Calculated properties

Task: estimate the r2SCAN result for Cd3O2 (Cc).
Answer: out-of-plane (⊥ ab) electron effective mass m* 0.27 m_e, conduction-band effective mass along b 0.56 m_e and electron effective mass along a 0.62 m_e

Task: estimate the r2SCAN+rVV10 result for As1 Bi1 F8 (#11).
Answer: conduction-band effective mass along the [101] axis 0.86 m_e, conduction-band effective mass along b 0.92 m_e and electron mass 6° off the [10−1] direction 1.4 m_e